CaY3Bi4 in P2/c | vdW-DF3-opt2 (remark: doubtful: it includes the strain energy of another functional's geometry) | formation energy -0.91 eV/atom
monoclinic Br2 I1 Ir1 in C2, monoclinic | r2SCAN+rVV10 | formation energy -0.57 eV/atom
Ti2CoGa3 in P63/mmc | DFT-r2SCAN | formation energy -0.46 eV/atom
Ni2CuAl2 in P3m1 | vdW-DF2 (remark: doubtful: it includes the strain energy of another functional's geometry) | formation energy -0.34 eV/atom
monoclinic Fe3 Si4 in C2/m, monoclinic | DFT-HSE06 (remark: doubtful: it includes the strain energy of another functional's geometry) | formation energy 0.04 eV/atom
Sc2Hf3ZrZn6 in I4mm | DFT-HSE06 | formation energy -0.27 eV/atom
orthorhombic Ba1 Cu1 La1 S3 in Cmcm, orthorhombic | DFT-r2SCAN | formation energy -2.00 eV/atom
rhombohedral Ga2 In5 P1 Sb6 in R3m, rhombohedral | SevenNet-l3i5+D3(BJ) (machine-learned potential) | formation energy -0.05 eV/atom
tetragonal As1 La1 O1 Ru1 in P4/nmm, tetragonal | DFT-HSE06 (remark: doubtful: it includes the strain energy of another functional's geometry) | formation energy -2.06 eV/atom
tetragonal In3 N1 Sb2 in I-4m2, tetragonal | PET-OMat-S (machine-learned potential) | formation energy 0.19 eV/atom
FeCo5Ga6 in Immm | DFT-PBEsol | formation energy -0.31 eV/atom
orthorhombic As2 Ga1 In3 Sb2 in Amm2, orthorhombic | WC | formation energy -0.12 eV/atom
orthorhombic ordered Hf0.5Zr0.5N in Pmmn, orthorhombic | DFT (LDA) (remark: doubtful: it includes the strain energy of another functional's geometry) | formation energy -2.15 eV/atom
TlSe-type KInS2 in I4/mcm, tetragonal | DFT-r2SCAN | formation energy -1.16 eV/atom
orthorhombic Co3 Si1 in Pmmn, orthorhombic | WC (remark: doubtful: it includes the strain energy of another functional's geometry) | formation energy -0.31 eV/atom
triclinic As2 Au3 La1 in P-1, triclinic | PET-OMAD-S (machine-learned potential) | formation energy -0.49 eV/atom